First-principles data

Sr₆Sb₃O₂, thin film exposing the (101) face, thickness ≈ 15 Å, indices referred to the ordered cell, C substituted for the outermost O by HSE06 => calculated band gap 0.00 eV
monoclinic Cs₂Sr₄BiSbO₁₀ (C2/m, No. 12) by r²SCAN => median energy of the optical transitions 8.937 eV, energy of mixing from CsSr2BiO5 and CsSr2SbO5 in the Immm structure 0.287 meV/atom
orthorhombic BiSbTe₃ (Pmn2₁, No. 31), atomically thin sheet, 2 monolayers by HISS => calculated smallest direct gap 1.363 eV, hole mass (harmonic mean over directions) 0.639 m_e
cubic Mg₂Sc₆N (Fm3̄m, No. 225) by HSE06 => density of states within about 0.4 eV of the Fermi level 0.642 states/eV per atom
MnTe2 (Cmcm), Cr substituting for Mn, 1 in 8 by r2SCAN+rVV10 (remark: doubtful: it includes the strain energy of another functional's geometry) => substitution energy 0.45 eV
NaLiH2S2 (C2), As substituting for S, 1 in 8 by HSE06 (remark: doubtful) => calculated widest gap near the Fermi level 1.437 eV
orthorhombic HfSnO₄ (Cmmm, No. 65) by SevenNet-0 (machine-learned potential) => shear modulus (Hill average) 85.13 GPa, Young's modulus (Hill average) 220.9 GPa, Poisson's ratio (Hill average) 0.297, longitudinal speed of sound in a polycrystal 6.112 km/s, transverse speed of sound in a polycrystal 3.283 km/s, elastic Debye temperature 468.3 K
orthorhombic Ca₂Pd₅PtAl₄ (Cmmm, No. 65) by TPSS (remark: doubtful: it includes the strain energy of another functional's geometry) => energy of mixing from CaPt3Al2 and CaPd3Al2 in the P6/mmm structure -4.692 meV/atom
monoclinic TiSn₂TaS₈ (P2/m, No. 10), atomically thin sheet, 1 ML by r2SCAN+D3(BJ) (remark: doubtful) => density of states within about 0.2 eV of the Fermi level 0.169 states/eV per atom
GeSeTe (C2/m) by r2SCAN+D3(BJ) => mean spacing of the layers 7.218 Å
tetragonal RhCu₂In (I4̄m2, No. 119), (100) slab, film 5.8 angstroms in thickness by r²SCAN => surface energy 1.52 J/m2
monoclinic Mo₂SSeTe₂ (Cm, No. 8) by SCAN+rVV10 => electron effective mass 0.54 m_e